PBEsol gives GeSiO4 (Cmmm) an εs of 12.
PBE predicts that Co₆RuW (No. 187) has an E_f of 0.1 eV per atom.
r2SCAN+D3(BJ) predicts that S₂Se₂TaW (No. 156) has a mean atomic volume of 20 Å³ per atom.
RPBE predicts that ordered Hg₀.₅Zn₀.₅S₀.₅Se₀.₅ (No. 160) has a directional harmonic mean hole mass ⟨1/mh*⟩⁻¹ of 0.129 m_0, a Voigt–Reuss–Hill shear modulus of 19.34 GPa, an aggregate Young's modulus Y (VRH) of 52.06 GPa, an elastic tensor component C11 of 88.83 GPa and an elastic tensor component C12 of 43.66 GPa.
LDA gives ordered CoP₀.₅As₀.₅ (No. 187) an E_f of -0.4 eV per atom.
PET-MAD-S 1.6 (machine-learned potential) gives Zn2HfSnN4 (Pc) (+1.5% uniaxial strain along [010]) a strain energy of 1.446 meV per atom and a uniaxial tensile stress (negative in compression) of 2.335 GPa.
PBE predicts that ordered SrClBr₀.₅I₀.₅ (No. 160) (biaxially strained by +3.6% in the (0001) plane) has a strain perpendicular to the (0001) plane of -5.905 %.
LDA gives Ag5CuSn6 (P-3m1) (-1% biaxial strain in the (0001) plane) (remark: doubtful) a strain energy of 2.396 meV per atom.